With r2SCAN on rescaled PBEsol geometries, we obtain for (0001) cleavage through a layer of substitutional Al on Co sites in Co in No. 194 (4.78 Al atoms/nm² (1 per 4 primitive surface cells), charge-neutral supercell, cleaved between atomic layers 1.98 Å apart) (remark: not checked against measurements) a change in the rigid work of separation per Al atom (from the pure crystal's) of -0.52 eV, a peak traction (in rigid separation, estimated at PBEsol's peak opening) of 32.4 GPa and a relative change in the peak traction (from the pure crystal's, estimated at PBEsol's peak opening) of -6.7 %.